Simulation summary

PET-MAD-S 1.6 (machine-learned potential) gives Pd4AuSn (space group C2/m) a V/N of 16 A^3/atom.
vdW-DF-cx predicts that Zr4Cd2O (space group P-1) has a calculated energy gap of 0.0 eV.